DFT results

At the rSCAN level, cubic perovskite BaZrO3 (under uniaxial strain of +2% in the [001] direction, other dimensions fixed) shows a calculated minimum direct band gap of 3.915 eV. Measurements on unstrained BaZrO3 (cubic perovskite, Pm-3m) find a smallest direct gap of 5.3 eV (Gamma-Gamma).